Simulation summary

Q: What does r2SCAN+rVV10//rev-vdW-DF2 give for the decomposition of adsorbed cyclo[C(CH2CH3)(SiI3)CHCHCHCH] to surface-bound ethylcyclopentadienyl and SiI3 on the silicon-terminated (011) face of IrSi (lattice constants b < a < c) (remark: not checked against measurements)?
A: The ΔrE for separately adsorbed species is -1.53 eV.

Q: What does optB88-vdW//rev-vdW-DF2 give for the reaction Ru(cyclo[CCHCHCHCH])* → Ru* + cyclo[CCHCHCHCH]* on Ru(0001) (remark: this method puts whole depositions too far uphill)?
A: The ΔrE for separately adsorbed species is 0.44 eV.

Q: What does HSE06-D3(BJ)//r2SCAN+rVV10 give for the reaction O-H* + SiMe3(NMe2) → O-SiMe3* + HNMe2 (SiMe3(NMe2) = (dimethylamino)trimethylsilane) on amorphous Ta2O5 with 4.7 OH per nm² (1.27 nm² cell) (remark: not checked against measurements; one patch of a glass that a learned potential made; the slab has a lower form)?
A: The energy of the adsorbed products relative to the separated reactants is -1.74 eV, the reaction energy to the fully separated products, referenced to the separated reactants is -1.22 eV and the energy of desorption of the volatile product is 0.51 eV.

Q: What does rev-vdW-DF2 give for the reaction MoCpN* → MoN* + (Cp)* on Mo(110) (remark: this method puts whole depositions too far uphill)?
A: The ΔrE for separately adsorbed species is 0.29 eV.

Task: estimate the RPBE//rev-vdW-DF2 result for the surface reaction Hacac(ads) → acac(ads) + H(ads) on Pt(111) (Hacac: acetylacetone (enol), acac: acetylacetonate) (remark: not checked against measurements).
Answer: ΔrE for separately adsorbed species 0.30 eV

Q: What does HSE06-D3(BJ)//r2SCAN+rVV10 give for the reaction OH* + aniline → NHPh* + H2O on amorphous Si2N2O surface model with NH2, OH and NH groups at respective areal densities of 1.7, 3.4 and 3.4 nm⁻² (1.18 nm² surface unit cell) (remark: not checked against measurements; its edge-sharing tetrahedra may be unusually reactive; one patch of a glass that a learned potential made; the slab has a lower form)?
A: The energy of the adsorbed products relative to the separated reactants is -0.51 eV, the reaction energy to the fully separated products, referenced to the separated reactants is -0.03 eV and the energy of desorption of the volatile product is 0.49 eV.

Task: estimate the r2SCAN on r2SCAN+rVV10 geometries result for the reaction Hf-O + HF → Hf-F + H-O of one molecule with one Hf-O bond in Hf2Si2O5N2 in non-crystalline form (lowest-lying among such bonds considered) (remark: the same calculation in r2SCAN+rVV10 missed its lab check on reaction energies; a learned potential made the glass; the search is unsure in glasses with a metal; the attacked bond doesn't fully break).
Answer: reaction energy ΔE referenced to the isolated molecule and the bare glass, negative if favorable -2.48 eV

Q: What does HSE06-D3(BJ)//r2SCAN+rVV10 with a CCSD(T) cluster correction give for the reaction NH2* → NH* + H* (decomposition of an adsorbed fragment; the group's H moves to a surface C atom that is two bonds from its site) at two neighbouring atoms of a step's edge (C-NH2 and bare C) on bilayer-stepped 4H-SiC(0001), otherwise H-saturated (surface cell area 2.62 nm²) (remark: not checked against measurements; the reference surface relaxed to a lower form)?
A: The E_rxn is -0.33 eV.

Q: What does rev-vdW-DF2//r2SCAN+rVV10 give for the etch step *Al + *OH + HBr(g) → *Al-Br + H2O(g) (HBr turning OH into H2O) on OH- and H-covered (10-10) face of AlN (one OH on each topmost aluminum, one H on each topmost nitrogen) (0.93 nm² supercell) (remark: not checked against measurements; the surface is metastable, as it has a lower form)?
A: The E_rxn (non-interacting products minus non-interacting reactants) is -0.17 eV, the ΔE_rxn from isolated reactants to adsorbed products (before desorption) is -0.63 eV and the E_des of the gaseous product is 0.46 eV.

Task: estimate the optB88-vdW//r2SCAN+rVV10 result for the reaction [C4H12NSi]* + Mo(cht)(CO)3 → [C4H12NSi]Mo(cht)(CO)2* + CO (Mo(cht)(CO)3 = tricarbonyl(cycloheptatriene)molybdenum) at a full inhibitor layer of bis(dimethylamino)dimethylsilane (bound by SiMe2(NMe2)2 + H* → SiC4H12N* + C2H7N; 2.1 per nm²) on amorphous SiO2 surface with an OH density of 4.1 nm⁻² (1.45 nm² surface unit cell) (remark: not checked against measurements; one patch of a glass that a learned potential made; the reference layer relaxed to a lower form; the slab has a lower form).
Answer: energy of the adsorbed products relative to the separated reactants 0.45 eV and reaction energy to the fully separated products, referenced to the separated reactants 0.61 eV

Task: estimate the RPBE//rev-vdW-DF2 result for *CHCCHO + *O → *CHCCO + *OH on Cu(111) (remark: not checked against measurements).
Answer: ΔrE for separately adsorbed species -0.34 eV

Task: estimate the RPBE//rev-vdW-DF2 result for COOH_ads → CO2_ads + H_ads on silicon-terminated NiSi2(111) (remark: not checked against measurements).
Answer: ΔrE for separately adsorbed species 0.07 eV